Computed values

SevenNet-0 (machine-learned potential) gives AgCuAsO4 [I-4] a Voigt–Reuss–Hill shear modulus of 8.91 GPa, a Young's modulus (Voigt–Reuss–Hill average) of 25.06 GPa, an elastic constant C11 of 93.18 GPa, an elastic constant C12 of 90.60 GPa, an elastic constant C13 of 40.39 GPa and an elastic constant C33 of 29.59 GPa.